Computed values

Q: What does PBEsol give for cubic InN (remark: doubtful: it includes the strain energy of another functional's geometry)?
A: The formation energy per atom is -0.02 eV/atom.
In experiments on InN (P63mc), the formation enthalpy is -0.104 eV/atom (298 K).

Q: What does LAK give for CrTiCN in P4/mmm (remark: doubtful: it includes the strain energy of another functional's geometry)?
A: The formation energy per atom is -0.77 eV/atom.

Q: What does PET-MAD-S 1.6 (machine-learned potential) give for trigonal Al2AsSb in No. 156?
A: The formation energy per atom is -0.39 eV/atom.

Q: What does r²SCAN give for orthorhombic HfZr3O8 in No. 25?
A: The formation energy per atom is -3.54 eV/atom.

Task: estimate the PET-OMat-S (machine-learned potential) result for trigonal Ta2NbVSi2 in No. 156.
Answer: formation energy per atom 0.03 eV/atom

Task: estimate the PET-OMat-S (machine-learned potential) result for trigonal Mg3Se2Te in No. 164.
Answer: formation energy per atom -1.07 eV/atom

Task: estimate the PBE+D3(BJ) result for trigonal Re2Se3Te in No. 156.
Answer: formation energy per atom -0.01 eV/atom

Q: What does r²SCAN give for MgZnO2 in P3m1?
A: The formation energy per atom is -2.25 eV/atom.